Simulation summary

Calculations on orthorhombic Co₆Zn₂CdSi₃ in Cmmm with EV93 yield a near-Fermi-level density of states (DOS, window half-width ≈ 0.4 eV) of 0.573 states/eV per atom.